Calculated properties

| Crystal | Symmetry | Case | Functional | Remark | Result | lab value |
|---|---|---|---|---|---|---|
| ordered HgSn0.5Si0.5As2 (100) | I-4, tetragonal | 12.0 Å slab | MACE-MPA-0+D3(BJ) (machine-learned potential) | - | E_surf 0.59 J m-2 | - |
| Sc3ZrGa12 | P4/mmm, tetragonal | neutral gallium monovacancy (V_{Ga}) (site 3 of 5), 32-atom simulation cell | HSE06 hybrid DFT | - | DOS near EF (about ±0.4 eV) 0.302 states/eV per atom | - |
| WCu4Al3 | P4/mmm, tetragonal | - | r2SCAN meta-GGA | - | DOS near EF (about ±0.2 eV) 0.216 states/eV per atom | - |
| La3Rh9B2Ge | P-3m1, trigonal | neutral rhodium monovacancy (V_{Rh}) (10-fold site), 30-atom cell, μi = μi(pure element) | HSE06 hybrid DFT | doubtful: it includes the strain energy of another functional's geometry | defect formation energy 0.71 eV | - |
| ZnO (110) | I4/m, tetragonal | 17.4 Å slab | HSEsol | - | electron affinity (EA) 3.96 eV | ZnO (P63mc): electron affinity = 4.17 eV (from conduction band minimum versus vacuum) |
| Hf4AuZnC2 | P-6m2, hexagonal | - | HSE06 hybrid DFT | - | computed E_gap 0.00 eV | - |
| AgCuAl3 | I4mm | (110) surface, 5.9 Å film | mBEEF | - | DOS near EF (about ±0.2 eV) 0.463 states/eV per atom | - |
| rutile GeO2 | P4_2/mnm, tetragonal | lithium on the germanium site (Li_{Ge}), 1 out of 8 | GAM | - | ΔE_sub 5.19 eV | - |